According to r²SCAN+rVV10, MnAsS4 in C2/m, #12 has a C44 of 67.9 GPa, a C55 of 14.9 GPa, a C66 of 8.4 GPa, a C15 of -0.7 GPa, a C25 of -0.7 GPa and a C35 of -23.6 GPa.
According to r2SCAN, LaYInAl in F-43m, #216 has a C11 of 72.6 GPa, a C12 of 49.1 GPa and a C44 of 52.3 GPa.
At the r2SCAN level, MgPt2RhO6 in Cmmm shows a C11 of 341 GPa, a C12 of 155 GPa, a C13 of 126 GPa, a C22 of 355 GPa, a C23 of 146 GPa and a C33 of 339 GPa.
According to r2SCAN, Mg7Au2In in I4/mmm, #139 has a C11 of 94.6 GPa, a C12 of 29.5 GPa, a C13 of 42.0 GPa, a C33 of 78.2 GPa, a C44 of 33.7 GPa and a C66 of 26.0 GPa.
At the r2SCAN level, Nb3W2Mo2 in R-3m shows a C11 of 361 GPa, a C12 of 175 GPa, a C13 of 199 GPa, a C33 of 333 GPa, a C44 of 114 GPa and a C14 of -28.0 GPa.
At the r2SCAN level, SrMg2Ni9 in R-3m, #166 shows a C11 of 207 GPa, a C12 of 91.4 GPa, a C13 of 80.6 GPa, a C33 of 253 GPa, a C44 of 62.6 GPa and a C14 of 10.6 GPa.
According to r²SCAN+rVV10, C16H22N10O10 in P-1, #2 has a C11 of 25.2 GPa, a C12 of 4.1 GPa, a C13 of 8.6 GPa, a C22 of 21.0 GPa, a C23 of 12.7 GPa and a C33 of 46.9 GPa.
At the r2SCAN level, V5Ge2Si in I4/mcm, #140 shows a C11 of 350 GPa, a C12 of 67.3 GPa, a C13 of 57.1 GPa, a C33 of 315 GPa, a C44 of 101 GPa and a C66 of 123 GPa.
According to r2SCAN, SrBiCuOSe2 in P21/m, #11 has a C46 of -1.1 GPa.
According to r²SCAN+rVV10, Ba5SnBi2 in Pnma, #62 has a C11 of 30.6 GPa, a C12 of 14.6 GPa, a C13 of 9.9 GPa, a C22 of 47.3 GPa, a C23 of 23.2 GPa and a C33 of 39.1 GPa.
At the r2SCAN level, Ti3CSb in Cmcm, #63 shows a C44 of 86.7 GPa, a C55 of 101 GPa and a C66 of 105 GPa.
At the r²SCAN+U level, Mn5Ti3O16 in Cm, #8 shows a C11 of 295 GPa, a C12 of 94.2 GPa, a C13 of 84.7 GPa, a C22 of 310 GPa, a C23 of 82.9 GPa and a C33 of 209 GPa.
According to r²SCAN+rVV10, Sc3BiSb2 in Immm, #71 has a C44 of 27.6 GPa, a C55 of 68.4 GPa and a C66 of 27.7 GPa.
At the r2SCAN level, Zr2Nb3Fe in R-3m, #166 shows a C11 of 215 GPa, a C12 of 109 GPa, a C13 of 117 GPa, a C33 of 168 GPa, a C44 of 55.0 GPa and a C14 of 4.7 GPa.
At the r2SCAN level, Nb10C7 in C2/m shows a C46 of 19.6 GPa.
At the r2SCAN level, FeCoB2 in P21/m, #11 shows a C46 of 1.6 GPa.
According to r2SCAN, LiSmEu2O4 in Pnma, #62 has a C11 of 193 GPa, a C12 of 64.0 GPa, a C13 of 57.7 GPa, a C22 of 209 GPa, a C23 of 47.9 GPa and a C33 of 177 GPa.
At the r2SCAN level, Ti3TaN in Pm-3m, #221 shows a C11 of 281 GPa, a C12 of 141 GPa and a C44 of 119 GPa.
At the r2SCAN level, BiCuO2 in C2/m, #12 shows a C11 of 128 GPa, a C12 of 34.0 GPa, a C13 of 33.5 GPa, a C22 of 107 GPa, a C23 of 33.2 GPa and a C33 of 64.3 GPa.
At the r²SCAN+rVV10 level, RbTl5Br6 in C2/m, #12 shows a C11 of 30.3 GPa, a C12 of 12.8 GPa, a C13 of 19.5 GPa, a C22 of 30.4 GPa, a C23 of 19.5 GPa and a C33 of 23.7 GPa.
At the r²SCAN+rVV10 level, RbHC4O4Cl6 in C2/c, #15 shows a C44 of 8.5 GPa, a C55 of 9.5 GPa, a C66 of 8.4 GPa, a C15 of 3.1 GPa, a C25 of -3.2 GPa and a C35 of 2.3 GPa.
At the r2SCAN level, CsMgCoH6 in P312 shows a C11 of 66.2 GPa, a C12 of 23.7 GPa, a C13 of 12.4 GPa, a C33 of 58.0 GPa, a C44 of 8.3 GPa and a C15 of -3.5 GPa.
According to r2SCAN, BaZn3 in Cmcm, #63 has a C11 of 87.0 GPa, a C12 of 26.4 GPa, a C13 of 26.8 GPa, a C22 of 73.8 GPa, a C23 of 18.9 GPa and a C33 of 84.0 GPa.
According to r²SCAN+U, Y3CoO6 in Cmc21, #36 has a C44 of 55.9 GPa, a C55 of 38.6 GPa and a C66 of 40.3 GPa.